DFT results

Within PBEsol, a Zn dopant on an In site (site 3 of 4) in Al2 Ga1 In4 P7 (R3m) (8.33% Zn substitution) is found to have a unit-cell parameter a of 4.000 Å, a unit-cell parameter c of 69.16 Å, an avg. dopant–NN distance (4 neighbors) of 2.355 Å and an atomic volume change ΔΩ/Ω_0 of -1.440 %.
Within PBE, the (11-20) facet of C1 Ti1 W1 (P3m1) (4.5 Å thick) (remark: doubtful: it includes the strain energy of another functional's geometry) is found to have a surface formation energy of 3.24 J m-2.